DFT results

- wurtzite GaN (space group P63mc), Hg on Ga's site, charge 0, spin 1/2, about Cs symmetry, nucleus: Ga with 4 N at 1.92 to 1.96 Å, 5.18 Å from the atom with the most spin, mean of 2 alike: DFT-HSE06 (remark: the isotropic part lacks core polarization) smallest-magnitude principal value of the ⁶⁹Ga hyperfine tensor -6.76 MHz, intermediate-magnitude principal value of the ⁶⁹Ga hyperfine tensor -11.5 MHz, ⁶⁹Ga principal hyperfine coupling constant (largest in magnitude) -13.0 MHz